[the study of doping limits (r²SCAN, against HSE06's band edges)] ordered Cd₀.₂₅Zn₀.₇₅O in #31: E_F − E_V at the p-type doping limit = 0.15 eV, CBM energy minus n-type Fermi-level pinning energy = -1.72 eV
[r2SCAN meta-GGA] ZrNiB₂ in #63: volume per atom = 10.3 Å³/atom